DFT results

## amorphous InGaZnO4 (cooled at 270 K/ps), Zn atom (bonded to 4 O; to 5 O without the defect; 3.91 Å from the defect) at an O vacancy (charge 0; the missing O was bonded to 2 In and 1 Ga; nearest metals Ga at 1.6 Å, In at 1.7 Å, In at 2.5 Å, In at 3.5 Å and In at 3.5 Å)
LAK on r2SCAN geometries results
remark: such values missed their lab check; a learned potential made the glass
nuclear quadrupole coupling constant C_Q of ⁶⁷Zn: 28.1 MHz

## non-crystalline In–Ga–Zn oxide with [In]:[Ga]:[Zn] = 1:3:6, Zn atom (bonded to 5 O; 3.81 Å from the defect) at an O vacancy holding one H (charge +1; as H on metal; the missing O was bonded to 1 In, 1 Ga and 2 Zn; nearest metals Ga at 1.9 Å, Zn at 2.0 Å, Zn at 2.4 Å, In at 2.8 Å and Zn at 3.6 Å)
LAK on r2SCAN geometries results
remark: such values missed their lab check; a learned potential made the glass; the sign means little, as η is near 1
nuclear quadrupole coupling constant C_Q of ⁶⁷Zn: 8.3 MHz

## amorphous In-Zn mixed oxide with a molar In-to-Zn ratio of 1:3, Zn atom (bonded to 4 O at 1.97 to 2.00 Å) (the higher in coupling of 2 such), non-defective cell, melt-quench realization 1
LAK on r2SCAN geometries results
remark: such values missed their lab check; a learned potential made the glass
nuclear quadrupole coupling constant C_Q of ⁶⁷Zn: 13.4 MHz

## non-crystalline In–Ga–Zn oxide with [In]:[Ga]:[Zn] = 4:2:3, Zn atom (bonded to 4 O at 1.86 to 2.05 Å), non-defective cell, melt-quench realization 4
r²SCAN results
remark: such values missed their lab check; a learned potential made the glass
nuclear quadrupole coupling constant C_Q of ⁶⁷Zn: -23.8 MHz
EFG tensor asymmetry: 0.15